Relaxed structures from a DFT study of P on N's site at the threading screw (c-type) dislocation in AlN (P63mc)

They can include metastable forms and reference structures, such as a clean host or a free molecule. Learned potentials proposed many of the starting structures, and made any amorphous part.

The defect in the dipole's cell (Al336N335P), relaxed in r2SCAN:
672
Lattice="17.0646 -18.8737 2.4891 20.2065 18.8737 -2.4891 0 0 9.9566" pbc="T T T"
N 26.657 11.68 -1.419
N 17.393 11.67 -1.294
N 20.478 11.688 -1.185
N 23.569 11.693 -1.229
N 15.853 14.343 -1.247
N 18.932 14.396 -1.051
Al 14.24 9.877 -0.993
N 22.029 14.399 -1.023
Al 26.679 9.877 -0.884
Al 15.801 7.215 -0.815
Al 25.115 7.191 -0.776
Al 15.814 12.538 -0.775
N 20.467 17.1 -0.753
Al 17.362 9.875 -0.744
Al 23.571 9.886 -0.695
Al 25.135 12.576 -0.669
Al 17.337 4.5 -0.565
Al 23.551 4.502 -0.573
Al 18.9 7.185 -0.65
Al 22.005 7.192 -0.639
Al 20.464 9.882 -0.645
Al 18.921 12.573 -0.587
Al 22.028 12.579 -0.556
Al 20.441 4.496 -0.493
Al 17.364 15.253 -0.435
Al 20.477 15.269 -0.349
N 34.364 1.794 -0.204
N 4.917 4.514 -0.095
Al 26.491 -0.864 0.118
Al 1.81 0.884 0.118
Al 4.906 0.886 0.107
N 7.98 4.627 0.106
Al 14.106 -0.927 0.189
Al 35.962 0.877 0.183
N 31.163 1.817 0.163
N 9.334 2.086 0.184
N 32.832 4.499 0.229
N 27.931 -2.053 0.29
Al 7.946 0.931 0.26
Al 32.786 0.886 0.353
N 9.599 7.225 0.413
Al 15.766 -3.587 0.482
Al 25.079 -3.58 0.491
Al 6.457 3.603 0.492
N 11.073 -4.511 0.6
Al 29.638 -1.226 0.644
N 11.155 4.515 0.594
N 29.702 4.512 0.648
N 11.163 9.917 0.567
N 29.806 -4.549 0.734
Al 11.06 1.505 0.679
Al 12.668 -3.535 0.821
Al 7.981 6.362 0.817
N 12.707 7.213 0.773
Al 26.606 -6.333 0.917
Al 28.123 -3.793 0.921
Al 31.301 3.557 0.933
Al 9.447 3.782 0.891
N 28.185 7.197 0.854
N 14.264 9.9 0.907
N 12.866 1.966 1.035
N 26.64 9.879 1.017
N 7.992 -4.488 1.061
N 28.056 1.874 1.087
N 26.581 4.537 1.061
N 14.272 4.556 1.097
N 15.813 7.208 1.084
N 25.07 7.206 1.121
N 15.844 12.57 1.117
Al 11.139 -6.294 1.177
N 9.577 -1.734 1.231
Al 11.116 6.314 1.178
N 18.895 7.18 1.249
N 17.373 9.885 1.153
N 23.546 9.901 1.206
N 25.107 12.597 1.233
Al 9.579 -9 1.312
Al 29.755 -6.316 1.329
N 31.309 -1.875 1.285
N 17.33 4.473 1.333
N 23.497 4.512 1.324
Al 29.776 6.286 1.262
N 21.98 7.197 1.26
Al 12.676 9.005 1.34
N 20.456 9.893 1.254
N 18.93 12.594 1.311
N 22.016 12.6 1.344
N 4.92 -4.477 1.359
N 24.98 1.851 1.443
N 20.418 4.48 1.406
Al 9.577 -3.618 1.514
N 6.444 -1.774 1.54
Al 28.168 3.676 1.505
Al 28.227 8.98 1.454
Al 14.243 11.688 1.514
N 17.403 15.291 1.458
N 20.483 15.298 1.548
Al 8.029 -6.304 1.551
N 15.752 1.746 1.568
N 18.853 1.77 1.642
N 21.942 1.786 1.623
Al 12.696 3.685 1.561
Al 14.232 6.344 1.582
Al 26.649 6.322 1.605
Al 15.794 9 1.64
Al 31.322 -3.657 1.714
N 3.367 -1.771 1.692
N 34.402 -1.773 1.717
Al 29.469 0.934 1.727
Al 25.11 8.99 1.706
Al 26.667 11.649 1.665
Al 17.33 6.292 1.811
Al 23.539 6.314 1.828
Al 18.905 8.979 1.808
Al 22.007 8.992 1.83
Al 17.372 11.664 1.783
Al 15.839 14.331 1.816
Al 6.486 -3.61 1.926
N 20.386 -0.922 1.939
N 23.447 -0.907 1.925
N 26.363 -0.787 1.944
Al 15.76 3.604 1.907
Al 25.063 3.659 1.883
Al 20.439 6.294 1.896
Al 20.471 11.678 1.892
Al 23.573 11.682 1.85
N 17.282 -0.934 1.97
N 1.804 0.923 2.019
N 4.908 0.932 2.013
Al 21.972 3.613 2.044
Al 18.933 14.364 2.029
Al 3.379 -3.603 2.097
N 14.082 -0.98 2.109
N 7.951 0.946 2.125
N 35.951 0.92 2.078
Al 26.489 1.03 2.084
Al 18.868 3.6 2.053
Al 22.032 14.373 2.055
N 18.868 -3.616 2.239
N 21.987 -3.61 2.246
Al 7.893 -0.882 2.234
Al 10.674 -0.706 2.215
Al 14.123 0.943 2.181
Al 17.297 0.907 2.317
Al 20.403 0.913 2.327
Al 23.493 0.938 2.275
N 32.772 0.931 2.256
Al 20.482 17.064 2.319
N 18.869 -14.378 2.35
N 20.434 -6.295 2.427
N 15.75 -3.625 2.378
N 25.116 -3.577 2.395
Al 32.778 -0.958 2.363
Al 1.816 -0.911 2.407
Al 4.908 -0.91 2.354
Al 35.97 -0.918 2.428
N 10.978 1.012 2.448
N 6.475 3.627 2.398
N 15.743 -14.387 2.45
N 17.315 -11.696 2.524
N 20.429 -11.676 2.493
N 18.876 -8.993 2.52
N 17.32 -6.307 2.484
N 23.558 -6.282 2.528
Al 27.883 -1.685 2.532
N 23.527 -11.63 2.614
N 15.768 -9.012 2.633
N 21.988 -8.967 2.555
Al 18.845 -1.785 2.638
Al 21.93 -1.774 2.63
N 14.201 -11.689 2.701
N 25.112 -8.963 2.747
N 14.212 -6.347 2.686
N 12.639 -3.687 2.726
Al 15.728 -1.774 2.714
Al 24.958 -1.73 2.697
Al 3.358 1.783 2.695
N 8.026 6.338 2.717
N 26.674 -6.26 2.82
N 28.235 -3.552 2.781
Al 34.39 1.749 2.845
Al 6.439 1.791 2.787
N 31.289 3.65 2.83
N 9.55 3.706 2.75
Al 17.319 -15.3 2.902
Al 20.426 -15.292 2.873
N 12.648 -9.001 2.885
Al 20.429 -4.477 2.891
Al 18.879 -12.598 3.045
N 11.083 -11.685 2.994
Al 17.326 -4.485 2.953
Al 23.548 -4.459 2.973
Al 4.91 4.492 2.98
Al 14.206 -15.309 3.076
Al 15.774 -12.607 3.148
Al 21.975 -12.578 3.09
Al 17.336 -9.905 3.148
Al 20.433 -9.882 3.11
Al 18.885 -7.186 3.064
Al 21.987 -7.163 3.091
N 11.092 -6.31 3.078
Al 9.49 1.861 3.053
N 11.156 6.288 3.078
Al 23.524 -9.851 3.229
N 9.541 -8.995 3.211
Al 15.793 -7.215 3.189
N 29.797 -6.239 3.229
Al 14.243 -4.547 3.169
Al 7.975 4.534 3.237
N 29.737 6.29 3.163
N 12.714 8.978 3.24
Al 14.232 -9.904 3.328
Al 25.09 -7.158 3.285
Al 26.67 -4.429 3.279
Al 12.723 -1.966 3.315
Al 32.883 4.501 3.285
Al 12.671 -12.598 3.391
N 9.435 -3.724 3.383
Al 31.337 1.88 3.364
N 28.085 3.706 3.39
N 28.198 8.983 3.354
N 14.306 11.648 3.411
Al 26.639 -9.858 3.489
Al 12.685 -7.213 3.475
N 7.969 -6.331 3.452
N 29.617 1.206 3.518
N 12.661 3.527 3.457
N 14.246 6.273 3.477
N 26.61 6.328 3.506
Al 9.565 7.205 3.483
N 15.823 8.965 3.538
Al 11.127 -9.905 3.62
Al 28.204 -7.159 3.617
N 31.426 -3.573 3.614
N 25.09 8.996 3.606
Al 11.129 9.895 3.645
N 26.649 11.667 3.566
Al 11.107 -4.524 3.666
Al 11.07 4.505 3.692
Al 29.75 4.491 3.726
N 17.347 6.264 3.71
N 23.521 6.305 3.729
N 18.92 8.967 3.707
N 22.005 8.991 3.731
N 17.405 11.657 3.679
N 15.908 14.338 3.707
Al 9.576 -7.217 3.835
Al 29.766 -4.435 3.841
N 6.446 -3.574 3.836
N 10.969 -1.365 3.807
N 15.774 3.56 3.798
N 25.022 3.645 3.788
N 20.44 6.276 3.796
N 20.482 11.685 3.792
N 23.568 11.697 3.75
N 26.423 1.032 3.927
N 21.958 3.587 3.945
Al 12.662 7.192 3.862
Al 28.219 7.191 3.928
N 18.96 14.381 3.929
N 3.362 -3.572 3.996
N 18.87 3.572 3.951
Al 14.244 9.863 3.987
N 22.041 14.399 3.956
N 7.915 -0.863 4.081
N 14.109 0.862 4.095
Al 27.998 1.961 4.079
Al 26.672 9.871 4.1
Al 7.982 -4.598 4.177
Al 9.295 -2.057 4.209
N 28.051 -1.148 4.224
N 17.288 0.872 4.21
N 20.394 0.88 4.226
N 23.468 0.901 4.179
Al 12.437 1.76 4.25
Al 14.189 4.486 4.151
Al 26.609 4.567 4.173
Al 15.778 7.181 4.163
Al 25.093 7.213 4.207
Al 17.358 9.861 4.232
Al 15.835 12.53 4.191
N 20.515 17.099 4.221
N 1.819 -0.878 4.304
N 4.898 -0.874 4.253
N 32.886 -0.883 4.274
N 36 -0.878 4.319
Al 18.886 7.181 4.327
Al 21.988 7.202 4.342
Al 20.459 9.882 4.334
Al 23.564 9.893 4.286
Al 25.136 12.579 4.31
Al 4.922 -4.505 4.438
Al 17.303 4.489 4.41
Al 23.508 4.536 4.412
Al 18.929 12.564 4.392
Al 22.03 12.58 4.423
N 18.87 -1.817 4.536
N 21.961 -1.808 4.53
Al 20.416 4.501 4.486
Al 17.408 15.249 4.534
N 15.793 -1.832 4.608
N 25.043 -1.77 4.588
N 3.385 1.811 4.596
Al 15.691 1.799 4.589
Al 24.994 1.902 4.591
Al 20.496 15.268 4.627
Al 31.439 -1.933 4.663
Al 6.448 -1.807 4.679
N 6.523 1.814 4.688
Al 18.84 1.807 4.714
Al 21.939 1.822 4.706
N 34.427 1.801 4.747
N 17.315 -15.269 4.802
N 20.431 -15.261 4.773
N 20.448 -4.498 4.792
Al 3.37 -1.808 4.776
Al 34.45 -1.819 4.752
N 18.882 -12.58 4.945
N 17.332 -4.515 4.853
N 23.598 -4.478 4.876
Al 26.506 -0.685 4.946
N 9.703 1.863 4.91
N 4.94 4.503 4.883
N 14.193 -15.279 4.973
N 15.763 -12.589 5.049
N 21.992 -12.562 4.991
N 17.334 -9.905 5.048
N 20.445 -9.879 5.012
N 18.891 -7.197 4.965
N 22.012 -7.173 4.993
Al 17.332 -0.886 5.043
Al 20.412 -0.881 5.021
Al 23.485 -0.853 5.028
N 23.556 -9.857 5.128
N 15.792 -7.24 5.089
N 14.269 -4.627 5.065
N 12.912 -2.087 5.148
Al 1.828 0.884 5.096
Al 4.943 0.883 5.096
N 8.057 4.523 5.127
Al 17.313 -17.098 5.214
N 14.213 -9.896 5.228
N 25.138 -7.166 5.182
N 26.791 -4.429 5.189
P 29.278 -1.467 5.234
Al 14.3 -0.931 5.218
Al 8.134 0.925 5.189
Al 35.997 0.877 5.157
N 31.44 1.931 5.218
N 32.872 4.542 5.186
N 12.652 -12.568 5.286
Al 18.889 -3.583 5.317
Al 22 -3.573 5.318
Al 18.875 -14.397 5.427
N 26.675 -9.873 5.386
N 12.655 -7.219 5.377
Al 15.792 -3.603 5.443
Al 32.926 0.881 5.359
N 9.61 7.202 5.381
Al 15.768 -14.409 5.526
N 11.097 -9.902 5.52
N 28.256 -7.19 5.514
Al 20.441 -6.275 5.506
Al 25.135 -3.532 5.473
Al 6.48 3.584 5.486
N 11.161 9.881 5.544
Al 17.332 -11.705 5.602
Al 20.429 -11.684 5.57
Al 18.886 -8.989 5.596
Al 21.984 -8.964 5.634
Al 17.343 -6.294 5.558
Al 23.552 -6.256 5.61
N 11.094 -4.515 5.564
N 11.175 4.507 5.586
N 29.729 4.484 5.629
Al 23.517 -11.656 5.7
Al 15.797 -9.016 5.713
N 9.547 -7.21 5.735
Al 11.19 -1.504 5.654
Al 29.765 1.178 5.672
Al 14.233 -11.695 5.776
Al 25.092 -8.964 5.82
Al 14.272 -6.36 5.78
N 29.912 -4.557 5.756
Al 9.578 3.534 5.812
Al 8.018 6.301 5.788
N 12.705 7.19 5.759
N 28.19 7.194 5.829
Al 26.668 -6.261 5.872
Al 12.803 -3.783 5.854
N 28.037 1.859 5.924
Al 31.384 3.652 5.948
N 14.274 9.863 5.885
Al 12.682 -9.01 5.963
N 9.383 -1.966 6.021
N 14.261 4.483 6.034
N 26.653 9.895 5.999
Al 11.124 -11.697 6.077
Al 11.137 -6.313 6.143
N 7.98 -4.556 6.081
Al 28.335 -3.642 6.06
N 26.613 4.516 6.074
N 15.811 7.178 6.058
N 25.083 7.2 6.106
N 17.382 9.857 6.13
N 15.873 12.509 6.089
N 12.673 1.735 6.197
Al 11.112 6.288 6.168
Al 29.776 6.277 6.231
N 18.902 7.17 6.227
N 21.993 7.185 6.243
N 20.464 9.886 6.234
N 23.554 9.9 6.185
N 25.119 12.606 6.209
Al 9.581 -9.004 6.289
Al 29.786 -6.335 6.311
N 4.922 -4.471 6.337
N 17.335 4.471 6.312
N 23.529 4.477 6.313
Al 12.678 8.982 6.318
N 18.938 12.583 6.293
N 22.025 12.6 6.323
N 20.432 4.472 6.387
Al 28.234 8.981 6.432
N 17.411 15.276 6.438
Al 9.556 -3.685 6.541
N 25.092 1.746 6.498
N 15.802 1.772 6.493
Al 12.674 3.616 6.488
Al 28.199 3.601 6.492
Al 14.228 6.295 6.537
Al 14.262 11.642 6.492
N 20.494 15.297 6.526
Al 8.024 -6.347 6.555
N 31.621 -1.835 6.579
N 6.496 -1.745 6.574
N 18.878 1.768 6.615
N 21.977 1.769 6.607
Al 26.663 6.31 6.592
Al 15.799 8.972 6.615
Al 26.691 11.679 6.643
N 3.394 -1.767 6.677
N 34.546 -1.788 6.653
Al 25.121 8.993 6.686
Al 31.425 -3.688 6.751
Al 17.336 6.287 6.79
Al 23.557 6.295 6.809
Al 18.914 8.967 6.788
Al 22.017 8.986 6.809
Al 17.39 11.631 6.763
Al 23.585 11.685 6.827
Al 15.894 14.243 6.819
Al 6.494 -3.605 6.906
N 26.739 -1.024 6.925
N 17.333 -0.934 6.948
N 20.429 -0.927 6.921
N 23.541 -0.936 6.921
Al 15.769 3.605 6.885
Al 25.108 3.603 6.872
Al 20.448 6.286 6.876
Al 20.481 11.673 6.872
N 1.831 0.925 6.998
N 4.953 0.934 6.991
Al 18.879 3.597 7.029
Al 21.989 3.598 7.027
Al 18.946 14.358 7.006
Al 22.045 14.373 7.033
N 17.33 -17.067 7.114
Al 3.39 -3.6 7.079
N 14.297 -0.943 7.082
Al 26.717 0.891 7.08
N 35.992 0.923 7.063
N 8.159 0.981 7.11
N 18.884 -3.618 7.217
N 22 -3.619 7.218
Al 8.128 -0.945 7.18
Al 11.562 0.72 7.18
Al 14.349 0.884 7.191
N 32.909 0.904 7.244
N 18.882 -14.379 7.328
N 15.774 -3.628 7.349
Al 4.952 -0.907 7.337
Al 30.281 -0.701 7.26
Al 17.338 0.907 7.291
Al 20.43 0.908 7.308
Al 23.54 0.907 7.263
Al 20.501 17.06 7.306
N 15.761 -14.381 7.427
N 20.439 -6.301 7.406
N 25.13 -3.637 7.367
N 11.276 -0.998 7.414
Al 1.849 -0.909 7.388
Al 33.08 -0.93 7.408
Al 36.048 -0.917 7.413
N 6.497 3.623 7.382
N 17.323 -11.694 7.503
N 20.438 -11.682 7.472
N 18.881 -8.996 7.498
N 21.993 -8.982 7.534
N 17.328 -6.311 7.459
N 23.557 -6.298 7.509
N 23.548 -11.669 7.596
N 15.773 -9.007 7.613
Al 18.881 -1.787 7.62
Al 21.981 -1.785 7.608
Al 25.118 -1.773 7.64
N 29.818 1.03 7.633
N 14.212 -11.675 7.677
N 25.109 -8.995 7.717
N 14.227 -6.336 7.68
N 12.699 -3.704 7.713
Al 15.805 -1.792 7.736
Al 3.386 1.785 7.67
Al 6.512 1.773 7.722
N 9.607 3.687 7.717
N 8.038 6.345 7.679
Al 20.44 -15.294 7.85
N 26.669 -6.34 7.762
N 31.328 3.653 7.83
Al 17.332 -15.298 7.879
N 12.65 -8.996 7.863
Al 17.34 -4.492 7.928
Al 20.439 -4.481 7.869
N 28.251 -3.757 7.906
Al 34.441 1.772 7.851
Al 14.227 -15.3 8.041
Al 18.885 -12.599 8.024
N 11.089 -11.683 7.978
Al 18.889 -7.19 8.042
N 11.096 -6.286 8.044
Al 23.544 -4.472 7.952
Al 12.757 -1.858 8.012
Al 4.921 4.484 7.962
Al 15.781 -12.602 8.125
Al 21.984 -12.591 8.071
Al 17.339 -9.904 8.128
Al 20.435 -9.889 8.089
Al 21.986 -7.176 8.07
N 11.16 6.307 8.069
N 29.74 6.276 8.131
Al 23.529 -9.881 8.204
N 9.546 -8.981 8.19
Al 15.802 -7.212 8.177
N 29.808 -6.348 8.205
Al 14.273 -4.532 8.197
Al 31.325 1.831 8.212
Al 8.004 4.545 8.166
N 12.714 8.988 8.217
Al 14.237 -9.895 8.308
Al 25.081 -7.199 8.252
Al 26.607 -4.555 8.252
Al 28.214 -1.986 8.33
Al 9.517 1.965 8.306
Al 32.905 4.499 8.291
N 28.201 8.976 8.331
Al 12.691 -12.576 8.372
Al 12.687 -7.205 8.449
N 8.009 -6.275 8.45
N 9.589 -3.523 8.438
N 28.188 3.536 8.396
N 12.814 3.725 8.359
N 14.286 6.329 8.438
N 14.283 11.665 8.392
Al 26.635 -9.886 8.465
N 26.643 6.279 8.487
Al 9.566 7.206 8.467
N 15.828 8.989 8.515
Al 11.128 -9.899 8.6
Al 28.192 -7.206 8.598
N 31.475 -3.801 8.597
N 25.102 8.983 8.582
Al 11.125 9.889 8.624
Al 11.18 -4.505 8.663
Al 11.142 4.518 8.651
Al 29.785 4.486 8.707
N 17.36 6.275 8.692
N 23.544 6.279 8.705
N 18.923 8.972 8.687
N 22.011 8.984 8.708
Al 9.593 -7.2 8.826
Al 29.81 -4.583 8.818
N 6.477 -3.561 8.796
N 29.922 -1.447 8.817
N 11.273 1.37 8.781
N 15.807 3.574 8.795
N 25.082 3.574 8.759
N 20.453 6.273 8.774
Al 12.679 7.208 8.829
N 18.895 3.571 8.928
N 21.986 3.574 8.923
Al 28.228 7.183 8.911
N 3.38 -3.572 8.977
N 26.681 0.822 8.983
N 14.328 0.864 9.039
Al 8.064 -4.489 9.135
N 8.14 -0.862 9.094
Al 28.354 1.764 9.105
Al 26.671 4.493 9.13
Al 9.816 -1.762 9.245
N 4.954 -0.873 9.23
N 17.349 0.873 9.19
N 20.431 0.877 9.205
N 23.532 0.873 9.151
Al 12.95 2.055 9.179
Al 14.272 4.592 9.15
N 1.839 -0.88 9.287
N 32.97 -0.913 9.269
N 36.016 -0.887 9.314
Al 4.952 -4.494 9.413
Al 31.563 -2.092 9.357
N 18.846 -1.816 9.519
N 21.949 -1.819 9.502
N 25.032 -1.838 9.531
Al 25.12 1.819 9.518
Al 6.558 -1.801 9.593
N 15.715 -1.816 9.637
N 3.358 1.813 9.57
N 6.446 1.831 9.618
Al 15.802 1.805 9.629
N 20.443 -15.26 9.75
Al 3.405 -1.807 9.748
Al 18.884 1.807 9.699
Al 21.989 1.81 9.681
N 17.328 -15.265 9.78
N 17.304 -4.507 9.831
N 20.426 -4.5 9.77
Al 34.482 -1.835 9.782
N 14.212 -15.27 9.945
N 18.882 -12.578 9.924
N 18.877 -7.194 9.944
N 23.547 -4.501 9.856
N 12.535 -1.865 9.869
N 15.766 -12.583 10.026
N 21.994 -12.571 9.971
N 17.325 -9.895 10.028
N 20.438 -9.882 9.99
N 21.993 -7.184 9.97
Al 17.296 -0.884 10.032
Al 20.404 -0.885 9.997
Al 23.489 -0.88 9.981
N 23.543 -9.872 10.103
N 15.766 -7.209 10.074
N 26.61 -4.613 10.137
N 14.188 -4.525 10.088
Al 17.34 -17.092 10.195
N 14.209 -9.89 10.207
N 25.097 -7.218 10.155
N 12.66 -12.571 10.271
N 12.64 -7.208 10.346
Al 18.87 -3.582 10.295
Al 21.975 -3.577 10.3
Al 18.885 -14.395 10.406
N 26.667 -9.88 10.367
Al 15.779 -14.4 10.504
Al 20.43 -11.686 10.549
N 11.095 -9.9 10.498
N 28.225 -7.204 10.503
Al 17.329 -6.285 10.54
Al 20.429 -6.276 10.484
Al 17.332 -11.698 10.58
Al 18.881 -8.986 10.576
Al 21.977 -8.97 10.61
Al 23.532 -6.275 10.582
Al 23.52 -11.664 10.67
Al 15.786 -8.998 10.692
N 9.549 -7.202 10.722
Al 14.235 -11.69 10.758
Al 25.075 -8.988 10.801
Al 14.23 -6.305 10.751
Al 12.679 -8.999 10.94
Al 11.125 -11.698 11.05
N 17.305 -17.069 12.096
